We ran DFT-r2SCAN on Sb_Si at the MoSi<sub>2</sub>(110)/Si(111) interface (0.49×10¹⁴ per cm²) (remark: an idealized interface; this method failed its lab check) and found that its change in the conduction-band Schottky barrier with dopant segregation (doped − undoped) is -0.06 eV.